Formula, Symmetry, System, Theory, Result
cobalt molybdenum phosphide CoMoP₂, "P6₃/mmc, no. 194", "neutral missing cobalt atom (v_{Co}), 32-atom cell", DFT (PBEsol), "near-Fermi-level density of states (DOS, window half-width ≈ 0.4 eV) 0.375 states/eV per atom"
Sr2Ag2ZrS5, C2/m, "neutral Sr vacancy, 30-atom cell", mBJ, calculated largest gap near EF 1.058 eV; calculated energy gap between occupied and unoccupied states 0.096 eV
ZrFeSb, P63mc, -, PBEsol+DMFT, largest persistent d-electron local moment in the paramagnet 1.071 Bohr magnetons; maximum short-time (τ = 0) d-shell moment 1.967 Bohr magnetons; m*/m_band 2.206
In₃Al₃PSb₅, "P3m1, no. 156", "neutral antisite indium on the aluminum sublattice (In_{Al}) (site 3 of 3), 36-atom cell", DFT (r2SCAN), average displacement of first-nearest-neighbor atoms away from the defect site 0.123 angstrom; maximum displacement of a host atom from its unrelaxed position 0.124 angstrom